Calculated properties

| formula | symmetry | system | functional | remark | result |
|---|---|---|---|---|---|
| As<sub>4</sub>GeS<sub>8</sub> | F-43m | - | HSE06+BSE | - | median energy of the optical transitions 3.852 eV |
| Bi<sub>2</sub>SnO<sub>5</sub> | Cmc2<sub>1</sub> | - | r2SCAN | - | median energy of the optical transitions 6.886 eV |
| zirconium disulfide (ZrS<sub>2</sub>) | P-6m2 | - | r²SCAN+D3(BJ) | - | median energy of the optical transitions 4.915 eV |
| copper antimony disulfide (CuSbS<sub>2</sub>) | Pnma | at 3 GPa | optPBE-vdW | - | median energy of the optical transitions 3.152 eV |
| indium monoselenide (InSe) | P4<sub>1</sub>2<sub>1</sub>2 | - | r2SCAN | - | median energy of the optical transitions 4.009 eV |
| NaYSSe | R3m | +1.5% shear strain between [0001] and [1-100] | PBEsol | - | median energy of the optical transitions 5.557 eV; energy relative to the unstrained cell 0.423 meV/atom; shear stress 0.387 GPa |
| ordered Cd<sub>0.75</sub>Hg<sub>0.25</sub>S | R3m | +1% biaxial strain in the (11-20) plane | PBEsol | - | median energy of the optical transitions 4.406 eV; energy relative to the unstrained cell 1.185 meV/atom; mean in-plane stress, positive in tension 0.888 GPa |
| Na<sub>3</sub>Ag<sub>3</sub>Bi<sub>2</sub> | R-3m | - | Hartree-Fock | - | median energy of the optical transitions 7.019 eV |
| Rb<sub>2</sub>TeO<sub>2</sub>F<sub>4</sub> | I4/m | - | PBEsol | - | median energy of the optical transitions 10.99 eV |
| Mg<sub>2</sub>Ti<sub>2</sub>Ir<sub>2</sub>InAl | P-4m2 | -1% biaxial strain in the (001) plane | G0W0+BSE | - | median energy of the optical transitions 2.713 eV |
| CdHgTiSe4 | I-4 | - | PBEsol | - | median energy of the optical transitions 3.043 eV |
| zinc-blende magnesium telluride | - | -4.5% uniaxial strain along [111], other dimensions held | PBEsol | - | median energy of the optical transitions 4.961 eV; energy relative to the unstrained cell 13.05 meV/atom; uniaxial stress, positive in tension -2.671 GPa |
| SiCl3 | R-3 | at 1 GPa | r²SCAN+D3(BJ) | - | median energy of the optical transitions 10.19 eV |
| lithium pertechnetate (LiTcO<sub>4</sub>) | Cmcm | - | r2SCAN | - | median energy of the optical transitions 6.713 eV |
| barium zincate (BaZnO<sub>2</sub>) | P4/nmm | - | r2SCAN | - | median energy of the optical transitions 8.562 eV |
| NaHg<sub>2</sub>InS<sub>4</sub> | Cm | - | r2SCAN | - | median energy of the optical transitions 4.751 eV |
| Ga<sub>7</sub>P<sub>2</sub>As<sub>3</sub>Sb<sub>2</sub> | Cm | at 2 GPa | r²SCAN-L | - | median energy of the optical transitions 3.943 eV |
| YbFCl | P4/nmm | at 6 GPa | HSE06+BSE | - | median energy of the optical transitions 10.31 eV |
| Pb<sub>2</sub>Cd<sub>6</sub>S<sub>7</sub>Se | P3m1 | - | r2SCAN | - | median energy of the optical transitions 5.312 eV |
| Mg<sub>2</sub>HgO<sub>3</sub> | P2/m | - | r2SCAN | - | median energy of the optical transitions 5.912 eV |
| SrPbZn₂O₂S₂ | P3m1, #156 | - | HSE06+BSE | - | median energy of the optical transitions 5.662 eV |
| bismuth selenobromide (BiSeBr) | P2<sub>1</sub>/m | - | rev-vdW-DF2 | - | median energy of the optical transitions 3.650 eV |
| tetradymite-type Bi<sub>2</sub>Se<sub>2</sub>Te | - | +3.6% uniaxial strain along [0001], other dimensions held | r²SCAN+D3(BJ) | - | median energy of the optical transitions 2.595 eV; energy relative to the unstrained cell 3.509 meV/atom; uniaxial stress, positive in tension 0.952 GPa |
| bismuth oxysulfide (Bi<sub>2</sub>O<sub>2</sub>S) | Pnnm | - | r2SCAN | doubtful: the cell's symmetry or starting geometry may have kept it from a lower structure | median energy of the optical transitions 4.563 eV |